Simulation summary

Crystal	Symmetry	Case	Functional	Remark	Mass-weighted displacement ΔQ between the charge states (+1/0) [amu^½ Å]	Largest displacement of an atom between the charge states (+1/0) [Å]
monoclinic HfO<sub>2</sub>	-	Na-on-Hf substitution, net spin 2 μB at charge +1 and 1 μB at charge 0	HSE	the same atoms are lower as another defect	4.71	0.59
beta-Si3N4	P63/m	Rh on Si's site, net spin 0 μB at charge +1 and 1 μB at charge 0	HISS	-	1.56	0.12